{"formula": "strontium carbonate (SrCO₃)", "sg": "Ama2, orthorhombic", "xc": "DFT (PBE)", "volumetric mass density [g cm⁻³]": 3.32, "E_hull (compound itself excluded from the hull) [meV per atom]": 53, "cohesive energy per atom [eV/atom]": 6.00, "experimental value": "SrCO3 (strontianite, Pnma): density 3.78 g/cm³ (from specific gravity)"}
{"formula": "SnAg₂Br₂F₄", "sg": "I4/mmm, tetragonal", "xc": "r²SCAN+rVV10", "volumetric mass density [g cm⁻³]": 5.19, "E_hull (compound itself excluded from the hull) [meV per atom]": 65, "cohesive energy per atom [eV/atom]": 3.43}
{"formula": "Ga₄PtNi₃", "sg": "R3, rhombohedral", "xc": "DFT (r2SCAN)", "volumetric mass density [g cm⁻³]": 10.38, "E_hull (compound itself excluded from the hull) [meV per atom]": 7, "cohesive energy per atom [eV/atom]": 4.34, "DOS at the Fermi level [per eV per atom]": 0.29}
{"formula": "ReCN", "sg": "P6₃mc, hexagonal", "xc": "DFT (r2SCAN)", "volumetric mass density [g cm⁻³]": 12.59, "E_hull (compound itself excluded from the hull) [meV per atom]": 23, "cohesive energy per atom [eV/atom]": 6.67}